| Formula | Symmetry | Case | Method | Remark | Result |
|---|---|---|---|---|---|
| tetragonal Ir<sub>6</sub>TaZr | P4/mmm, No. 123 | neutral Zr<sub>Ir</sub> (site 1 of 2), 32-atom cell | GGA-PBEsol | - | average DOS within approximately ±0.4 eV of the Fermi level 0.567 states/eV per atom |
| tetragonal GaZnRh<sub>4</sub>Sc<sub>2</sub> | P4/mmm, No. 123 | neutral Zn<sub>Rh</sub>, 32-atom cell | rev-vdW-DF2 | - | average DOS within approximately ±0.4 eV of the Fermi level 0.290 states/eV per atom |
| trigonal Mo<sub>2</sub>TiWS<sub>8</sub> | P3m1, No. 156 | - | HSE06+D3(BJ) | - | average DOS within approximately ±0.4 eV of the Fermi level 0.094 states/eV per atom |
| tetragonal NiCuTl<sub>2</sub>F<sub>6</sub> | P4/mmm, No. 123 | Zn<sub>Tl</sub>, 1 in 6 | LDA | not the ground state | average DOS within approximately ±0.4 eV of the Fermi level 0.467 states/eV per atom; spin polarization P close to the Fermi level -46.69 %; total spin magnetic moment of the cell 6.063 μ_B; largest atomic spin magnetic moment 1.661 μ_B |
| monoclinic Nb<sub>2</sub>ZrHfSe<sub>6</sub>Te<sub>2</sub> | Pm, No. 6 | - | BEEF-vdW | - | average DOS within approximately ±0.4 eV of the Fermi level 0.524 states/eV per atom; mixing enthalpy with respect to Pm HfNbSe<sub>3</sub>Te and Pm ZrNbSe<sub>3</sub>Te 2.815 meV/atom |
| MnAu5In | P4/mmm | Mg substituting for In, 1 in 4 | r²SCAN | - | average DOS within approximately ±0.4 eV of the Fermi level 0.372 states/eV per atom; spin polarization P close to the Fermi level -15.33 %; total spin magnetic moment of the cell 18.42 μ_B; largest atomic spin magnetic moment 4.459 μ_B |
| triclinic Cr<sub>3</sub>Se<sub>4</sub> | P-1, No. 2 | neutral Vac<sub>Se</sub> (4-fold site), 28-atom cell | HSE | - | average DOS within approximately ±0.4 eV of the Fermi level 0.104 states/eV per atom; total spin magnetic moment of the cell 0.000 μ_B; largest atomic spin magnetic moment 3.327 μ_B |
| tetragonal MoVO<sub>5</sub> | P4/n, No. 85 | Lu<sub>Mo</sub>, 1 in 4 | r²SCAN | doubtful: the average over energy may be far from the value at the Fermi level itself, and can even change the other way | average DOS within approximately ±0.4 eV of the Fermi level 0.161 states/eV per atom |
| hexagonal Ru<sub>3</sub>Cr | P-6m2, No. 187 | - | r²SCAN+rVV10 | - | average DOS within approximately ±0.4 eV of the Fermi level 0.996 states/eV per atom |
| tetragonal Mo<sub>7</sub>Ti | P4/mmm, No. 123 | vanadium at the Mo position (site 2 of 4), 1 in 28 | GGA-PBEsol | - | average DOS within approximately ±0.4 eV of the Fermi level 0.577 states/eV per atom |
| orthorhombic MoNb<sub>6</sub>HfN<sub>8</sub> | Pmm2, No. 25 | Ta<sub>Nb</sub> (site 3 of 6), 1 in 12 | GGA-PBEsol | - | average DOS within approximately ±0.4 eV of the Fermi level 0.274 states/eV per atom |
| hexagonal Ga<sub>4</sub>Pd<sub>6</sub>Y | P-6m2, No. 187 | Zn<sub>Ga</sub> (9-fold site), 1 in 12 | r²SCAN+SOC | - | average DOS within approximately ±0.4 eV of the Fermi level 0.385 states/eV per atom |
| cubic Mo<sub>15</sub>Ta | Pm-3m, No. 221 | neutral Vac<sub>Mo</sub> (site 1 of 4), 32-atom cell | HSE03 | - | average DOS within approximately ±0.4 eV of the Fermi level 0.522 states/eV per atom |
| tetragonal NiNb<sub>4</sub>Zr<sub>4</sub> | I4/mmm, No. 139 | - | r²SCAN+rVV10 | - | average DOS within approximately ±0.4 eV of the Fermi level 1.221 states/eV per atom |
| tetragonal Ni<sub>2</sub>CeSi<sub>2</sub> | I4/mmm, No. 139 | neutral Vac<sub>Si</sub>, 25-atom cell | r²SCAN | doubtful | average DOS within approximately ±0.4 eV of the Fermi level 1.524 states/eV per atom |
| tetragonal NbFeBa<sub>2</sub>O<sub>6</sub> | P4/mmm, No. 123 | Hf<sub>Nb</sub>, 1 in 4 | r²SCAN | not the ground state | average DOS within approximately ±0.4 eV of the Fermi level 0.057 states/eV per atom; spin polarization P close to the Fermi level 59.95 %; largest atomic spin magnetic moment 3.917 μ_B |
| orthorhombic MoW<sub>2</sub>Ta<sub>3</sub> | Cmmm, No. 65 | neutral Ta<sub>W</sub> (site 2 of 3), 36-atom cell | HSE | - | average DOS within approximately ±0.4 eV of the Fermi level 0.659 states/eV per atom |
| cubic SnCoMn<sub>2</sub> | F-43m, No. 216 | - | HSE | doubtful: the run may have ended in a false, metastable or unconverged electronic or spin state | average DOS within approximately ±0.4 eV of the Fermi level 0.459 states/eV per atom; spin polarization P close to the Fermi level -45.13 %; largest atomic spin magnetic moment 4.041 μ_B |
| Sr4AlGa5 | Amm2 | - | GGA-PBEsol | - | average DOS within approximately ±0.4 eV of the Fermi level 0.617 states/eV per atom; isotropic shear modulus μ (Hill approximation) 26.65 GPa; polycrystalline Young's modulus (Hill) 65.11 GPa; largest normal-mode wavenumber at the simulation cell's Brillouin-zone center 290.4 cm^-1; ν<sub>VRH</sub> 0.222; aggregate compressional wave velocity V<sub>P</sub> 4.114 km/s |
| cubic Cu<sub>3</sub>Ir<sub>4</sub>O<sub>12</sub> | Im-3, No. 204 | neutral Vac<sub>Cu</sub>, 38-atom cell | r²SCAN | - | average DOS within approximately ±0.4 eV of the Fermi level 0.773 states/eV per atom |
| orthorhombic Mn<sub>2</sub>LuC<sub>2</sub> | Fddd, No. 70 | - | HSE12s | - | average DOS within approximately ±0.4 eV of the Fermi level 0.202 states/eV per atom |
| rock-salt CrN | Fm-3m | Zn substituting for Cr, 1 in 16 | GGA-PBEsol | not the ground state | average DOS within approximately ±0.4 eV of the Fermi level 0.968 states/eV per atom; spin polarization P close to the Fermi level 50.95 %; total spin magnetic moment of the cell 28.67 μ_B; largest atomic spin magnetic moment 1.825 μ_B |
| triclinic Nb<sub>5</sub>S<sub>2</sub> | P-1, No. 2 | neutral C<sub>i</sub>, 28-atom cell | TASK | - | average DOS within approximately ±0.4 eV of the Fermi level 0.614 states/eV per atom |
| TiNbWAl$_{9}$ | Cm | - | GGA-PBEsol | - | average DOS within approximately ±0.4 eV of the Fermi level 0.275 states/eV per atom |